Computed values

r2SCAN+U run on LiNiNbO4 (space group P4322, no. 95) finished: density = 4.87 g/cm^3, energy above the lowest-energy combination of other phases = 45 meV/atom
r2SCAN+U run on TlCrAsO6 (space group C2) finished: B0 = 162 GPa
r2SCAN+rVV10 run on NaSiS2 (space group P2/m, no. 10) finished: density = 2.24 g/cm^3, energy above the lowest-energy combination of other phases = 46 meV/atom, energy of cohesion = 4.03 eV/atom
DFT-r2SCAN run on (010) Ti3Bi surface (space group Cmcm, no. 63) finished: workfunction = 3.9 eV
r2SCAN+U run on Na5Co3F12 (space group P-62m, no. 189) (remark: the magnetic order is undecided) finished: total magnetic moment per atom = 0.5 μB per atom
r2SCAN with the gap of HSE06, with independent particles run on ZnSc2O4 (space group Fd-3m, no. 227) finished: extinction coefficient κ of the film at a wavelength of 365 nm = 0.00, film n at 365 nm = 2.06
Meep, on r2SCAN+rVV10 with the gap of HSE06 run on Cu2CdSnTe2S2 (space group C2) finished: wire grid polarizer contrast ratio at 365 nm = 15.3 dB, wire grid polarizer transmission (365 nm) = 74 %
r2SCANh run on Pb4Hf3TiO12 (space group Pm) (remark: without LO-TO splitting) finished: highest phonon wavenumber at q = 0 (without LO–TO splitting) = 801 1/cm